Simulation summary

r2SCAN on r2SCAN+rVV10 geometries run on clean monoclinic ZrO₂(1̄11) slab, C atom (bonded to 3 H and C; one of 2 alike) of intact adsorbed acetone, coverage 0.75 per nm² (remark: a bond of the surface opens) finished: Bader charge of C (ground state) = -0.01 e, Bader charge of C (with the core hole, counting its charge) = -1.13 e, adsorbate's gain of Bader electrons with the core hole (which overstates the charge transfer) = 0.23, range of the initial-state C 1s shifts over the like atoms (highest less lowest) = 0.29 eV
r2SCAN on r2SCAN+rVV10 geometries run on non-crystalline Al₂O₃ carrying 7.2 OH per nm² of surface, C atom (bonded to 3 H and C; 5.2 Å above the adsorbate-free surface's top heavy atom; one of 3 alike) of intact adsorbed Hf(NEtMe)4, coverage 0.45 per nm² (remark: one small patch, and a learned potential made the glass; the surface is metastable, as it has a lower form; at best metastable, as a reacted form is lower) finished: Bader charge of C (ground state) = -0.07 e, Bader charge of C (with the core hole, counting its charge) = -1.08 e, adsorbate's gain of Bader electrons with the core hole (which overstates the charge transfer) = 0.07, range of the initial-state C 1s shifts over the like atoms (highest less lowest) = 0.06 eV